According to transition-state theory on optB88-vdW//r²SCAN+rVV10 (no better than guessing on published processes), the initial uptake of bis(ethylbenzene)molybdenum after the inhibitor ethanol (100 Pa; a layer with a one-molecule gap in each cell wherever it stays) on bare Mo(110) versus amorphous Si3N4 with 4.3 NH2 and 4.3 NH per nm² (precursor at 10 Pa) (remark: r2SCAN+rVV10 missed its lab check on sticking probabilities; first steps on ideal surfaces, not a film's selectivity; one patch of a glass that a learned potential made; the slab has a lower form; this approach missed its lab check on selectivity; uptake on Mo(110) is rough; uptake on Si3N4 is rough) has a log10 of the relative uptake rate on Mo(110) versus Si3N4 at 150 °C of 7.6, a log10 of the relative uptake rate on Mo(110) versus Si3N4 at 250 °C of 6.3 and a log10 of the relative uptake rate on Mo(110) versus Si3N4 at 350 °C of 5.5.